Calculated properties

unsupported (101) nanosheet comprising 8 cationic layers of orthorhombic Pca21-HfO2, polar axis c, 1×2 cell, with 1 × (O²⁻ added on the positive face and O²⁻ taken off on the negative face) per 73 Å² cell by r²SCAN+rVV10 (remark: not checked against measurements) -> ECoN in cation layer 7 (numbered from the positive face of the polarization) 6.3, ECoN in cation layer 8 (numbered from the positive face of the polarization) 5.0
unsupported (101) nanosheet comprising 8 cationic layers of orthorhombic Pca21-Hf0.5Zr0.5O2, polar axis c, Hf and Zr in alternate planes, 1×2 cell, with 1 × (OH⁻ added on the positive face and H⁺ added on the negative face) per 74 Å² cell by r²SCAN+rVV10 (remark: not checked against measurements) -> ECoN in cation layer 7 (numbered from the positive face of the polarization) 6.4, ECoN in cation layer 8 (numbered from the positive face of the polarization) 5.2